DFT results

Within hybrid DFT (HSE06), Al1 La2 Pt2 (space group #71) (fixed La2Ni2Al cell) (remark: without LO-TO splitting) is found to have a highest optical phonon frequency at Γ of 315 1/cm.